Crystal, Symmetry, System, Functional, Remark, d(Nb–N) of the most stretched bond at compressive strain εc = 10% [Å], d(Nb–N) of the most stretched bond at compressive strain εc = 12% [Å], d(Nb–N) of the most stretched bond at compressive strain εc = 14% [Å], d(Nb–N) of the most stretched bond at compressive strain εc = 16% [Å], d(Nb–N) of the most stretched bond at compressive strain εc = 18% [Å], d(Nb–N) of the most stretched bond at compressive strain εc = 20% [Å]
NbN, Fm-3m, "compressed along the [100] axis, cell otherwise free to relax", r2SCAN meta-GGA, "in r2SCAN the structure is unstable, or nearly so, even before it's strained", 2.258, 2.275, 2.295, 2.313, 2.346, 2.384